Calculated properties

formula & system & theory & remark & result \\
\hline
solid Cu(C7H10F6NO)2 (C7H10F6NO has SMILES CNC(C)CC([O-])(C(F)(F)F)C(F)(F)F) & molecular crystal, space group P2/c, 2 formula units per primitive cell & PBE0-D4//rev-vdW-DF2 & the same calculation in rev-vdW-DF2 missed its lab check on differences between like compounds & electronic energy change on sublimation (no vibrational terms) 106.3 kJ/mol; molar enthalpy of sublimation at T = 298 K 100.5 kJ/mol; D4 dispersion contribution to the static sublimation energy 96.3 kJ/mol \\
H atom transfer from adsorbed SiH2N(CH3)2 to the Si-terminated C54-TiSi2(111) surface, leaving SiHN(CH3)2* & - & optB88-vdW//rev-vdW-DF2 & the same calculation in rev-vdW-DF2 missed its lab check & activation barrier relative to the adsorbed reactant 0.79 eV \\
monoclinic hafnium oxide & complex formed by an In atom occupying a Hf lattice site and a missing O atom (InHf–VO), 3-coordinate O site, mean O–Hf bond length 2.08 Å, spin-only moments 0 μB (charge +1) and 1 μB (charge 0) & DFT-r2SCAN & one charge is never the lowest (negative U); this method missed its lab check & transition level ε(+/0) measured from the VBM 2.96 eV; donor ionization energy (+/0) 1.63 eV \\
a-In–Ga–Zn–O with cation ratio In:Ga:Zn = 1:2:1 & Zn atom (neighbours O at 1.86, 1.87 and 1.94 Å; nearest metal Zn at 2.78 Å; 2.64 Å from the defect) at interstitial H (charge 0; as H on metal; nearest metals Zn at 1.7 Å, Zn at 2.6 Å, Ga at 2.9 Å, Ga at 3.2 Å and Zn at 3.3 Å) & LAK on r²SCAN geometries & a learned potential made the glass; the structure isn't a minimum in HSE06; the isotropic part lacks core polarization; this form is never the stable one in HSE06 & ⁶⁷Zn isotropic hyperfine parameter A_iso -19.7 MHz; principal ⁶⁷Zn HFCC (smallest in magnitude) -19.2 MHz; ⁶⁷Zn hyperfine tensor eigenvalue of second-largest magnitude -19.4 MHz; ⁶⁷Zn hyperfine coupling Azz (largest-magnitude principal value) -20.5 MHz \\
3C-silicon carbide & complex formed by an Al atom occupying a Si lattice site and a B atom occupying a Si lattice site (AlSi–BSi), 3C polytype, charge 0, Cs symmetry, atom: the defect's B, with 3 C as neighbours & DFT-r2SCAN & - & single-atom spring constant k_max along the stiffest direction with all other atoms clamped 21.7 eV/Å²; intermediate principal value of the onsite force-constant tensor Φii (all other atoms clamped) 20.0 eV/Å²; smallest eigenvalue of the on-site force-constant matrix with all other atoms held fixed 10.1 eV/Å² \\
near-interface oxygen vacancy in a-La2O3/a-SiO2 & 0.5 Å into the amorphous La2O3 from interface 1, total charge 0, reaction: the O vacancy + H2 → 2 H on its cations & HISS & one path at one site in one model; not checked against measurements & barrier for the forward reaction 0.26 eV; activation energy of the reverse reaction 1.25 eV; reaction energy, ΔE -0.99 eV \\
bare (0001)-oriented ruthenium surface & Hf atom (bonded to 4 N, and to 2 Ru of the surface) of intact adsorbed Hf(NEtMe)4, coverage 0.63 × 10¹⁴ cm⁻² & RPBE ΔSCF on r²SCAN+rVV10 geometries & not checked against measurements; less sure for a transition metal in a compound & core-level Hf 4f7/2 binding-energy shift (relative to Hf bonded to 4 N in gaseous Hf(NEtMe)4, after adding the adsorbate-free surface's work function) 0.03 eV \\
the reaction SiHOC(CF3)(CHC(CF3)(O))* → SiOC(CF3)(CHC(CF3)(O))* + H* on Ir(211) & - & harmonic transition-state theory on RPBE//rev-vdW-DF2 & the saddle has no imaginary mode on a rigid slab; the saddle is mainly another motion than the bond's breaking & log10 k_fwd (s⁻¹) at 200 °C 12.5; log10 k_fwd (s⁻¹) at 300 °C 12.4; log10 k_fwd (s⁻¹) at 400 °C 12.4; log10 of the reverse rate constant in s⁻¹ at 300 °C, per site at unit coverages 2.3 \\
H at a subsurface interstitial site of Al-terminated Al3Ta(110) & 1.4 H atoms/nm², lowest-energy site within 2.15 Å below the surface & BEEF-vdW on rescaled rev-vdW-DF2 geometries & the same calculation in rev-vdW-DF2 missed its lab check on pure metals & E_abs = E(host + H) − E(host) − ½ E(H2, gas) 0.65 eV; energy difference ΔE with respect to H at the surface adsorption site 0.53 eV \\
isolated neutral Ta–Pt atom pair & lowest electronic state found, relative to the separated-atom limit & scalar-relativistic ωB97M-V & not checked against measurements; lacks spin-orbit coupling, which matters here & V(r = 1.1 Å) 175.9 eV; V(r = 1.2 Å) 107.3 eV; V(r = 1.3 Å) 65.02 eV; V(r = 1.4 Å) 38.64 eV; V(r = 1.5 Å) 21.95 eV; V(r = 1.6 Å) 11.49 eV \\
Ga2O3 (amorphous) & O atom (of a hydroxyl; neighbours Ga at 1.84 Å (which has 4 O), Ga at 1.87 Å (5 O); H at 1.006 Å; 1.01 Å from the defect) at interstitial H (charge +1; as a hydroxyl; nearest metals Ga at 2.3 Å, Ga at 2.4 Å, Ga at 2.4 Å, Ga at 2.8 Å and Ga at 3.0 Å) & LAK on r²SCAN geometries & such values missed their lab check; a learned potential made the glass & nuclear quadrupole coupling constant C_Q of ¹⁷O 6.41 MHz; η (EFG) 0.51 \\
GaN (wurtzite), La content 16.7% of cation sites & fully relaxed, single Ga40La8N48 SQS & DFT-PBEsol & not checked against measurements & ε⊥(0) relative to c at fixed strain 13.45; static dielectric tensor component ε33 at fixed strain 15.40 \\
bare CoSi2(111), ending in a Si-Co-Si trilayer & surface Co atom (bonded to 7 Si, and to O of the adsorbate; 0.5 Å below the adsorbate-free surface's top heavy atom) beside intact adsorbed OH, coverage 0.91 per nm² & RPBE ΔSCF on r²SCAN+rVV10 geometries & its lab check passed, but had no case like this & Co 2p3/2 chemical shift referenced to the substrate's own Co 2p3/2 line -0.35 eV \\
amorphous In-Zn-O with In:Zn = 1:2 & In atom (neighbours O at 2.08, 2.08, 2.09, 2.15 and 2.35 Å; nearest metal Zn at 3.10 Å; 4.42 Å from the defect) at an O vacancy (charge +1; the missing O was bonded to 4 In; nearest metals In at 1.9 Å, In at 2.1 Å, In at 2.5 Å, Zn at 2.9 Å and In at 2.9 Å) & LAK on r²SCAN geometries & not checked against measurements; a learned potential made the glass; it may ionize in a larger cell; the isotropic part lacks core polarization; this form is never the stable one in HSE06 & ¹¹⁵In hyperfine tensor average (Axx + Ayy + Azz)/3 31.1 MHz; ¹¹⁵In hyperfine interaction along the principal axis of weakest coupling 30.4 MHz; ¹¹⁵In hyperfine coupling tensor principal component (intermediate in magnitude) 30.8 MHz; principal ¹¹⁵In hyperfine coupling constant of greatest magnitude 32.2 MHz \\
a-HfO2/a-Al2O3 stack & Hf atom (bonded to 6 O at 1.93 to 2.23 Å; 5.9 Å into the amorphous HfO2 from the interface) in a stack & r²SCAN ΔSCF on HSE06 geometries & atoms' shifts narrowly missed their lab check; one small model of the interface; the frozen core made Hf's shifts 21% too large in test molecules & Hf 4f CLS vs. mean BE inside a-HfO2 -0.31 eV \\
the gas-phase ligand exchange SiF4 + BH3 → SiHF3 + BH2F & - & transition-state theory with Eckart tunneling on ωB97M-V//ωB97X-D3(BJ) & not checked against measurements & common logarithm of the limiting high-pressure reaction probability per collision at 100 °C -12.3; common logarithm of the limiting high-pressure reaction probability per collision at 200 °C -10.5; common logarithm of the limiting high-pressure reaction probability per collision at 300 °C -9.3; common logarithm of the limiting high-pressure reaction probability per collision at 400 °C -8.4 \\